Crystal & Symmetry & Case & Method & Valence band maximum below the vacuum level [eV] \\
\hline
Sb8Se3S9 & P-1 & (01-1) surface, ending in 2 S over Se, from the bulk band edges & r²SCAN+rVV10 & 6.00 \\
BaSrSeS & R3m & (10-11) surface, ending in half a plane of Ba over Se, from the bulk band edges & r²SCAN+rVV10 & 4.10 \\
(010)-oriented monoclinic ordered Mg$_{0.25}$Zn$_{0.75}$F$_{2}$ surface & Cm & outermost layer MgZn$_{3}$F$_{8}$, subsurface MgZn$_{3}$F$_{8}$, from the bulk band edges & DFT (r2SCAN) & 8.01 \\
(010)-oriented triclinic BaCrP$_{2}$O$_{7}$ surface & P-1 & outermost layer 2 O, subsurface Cr, from the bulk band edges & r²SCAN+U & 4.85 \\
(0001)-oriented trigonal SrCu$_{2}$GeS$_{4}$ surface & P3$_{2}$21 & outermost layer a half-occupied layer of Sr, subsurface S, from the bulk band edges & hybrid DFT (HSE06) & 4.31 \\
(110)-oriented triclinic Ba$_{2}$BiIrO$_{6}$ surface & P-1 & outermost layer 2 O, subsurface BiIr, from the bulk band edges & hybrid DFT (HSE06) & 5.71 \\
BaCuTaS4 & P2_1/m, monoclinic & (11-2) surface plane, terminated by CuS over BaS, from the bulk band edges & r²SCAN+rVV10 & 5.15 \\
(100)-oriented monoclinic Ca$_{3}$Ga$_{2}$Ge$_{4}$O$_{14}$ surface & C2 & outermost layer O, subsurface Ca, from the bulk band edges & DFT (r2SCAN) & 7.74 \\
(11-20)-oriented hexagonal ordered Ba$_{0.5}$Sr$_{0.5}$As surface & P-62m & outermost layer 2 Ba, subsurface Ba, from the bulk band edges & hybrid DFT (HSE06) & 1.93 \\
(110)-oriented orthorhombic Ba$_{3}$Sb$_{2}$O surface & Pbam & outermost layer Ba, subsurface Ba and Sb, from the bulk band edges & r²SCAN+rVV10 & 2.77 \\
(130)-oriented orthorhombic Ba$_{2}$MgAs$_{2}$ surface & Cmc2$_{1}$ & outermost layer Ba, subsurface Mg, from the bulk band edges & hybrid DFT (HSE06) & 3.21 \\
Sr2ZnWO6 & I4/m & (100) surface, ending in O over O, from the bulk band edges & hybrid DFT (HSE06) & 7.39 \\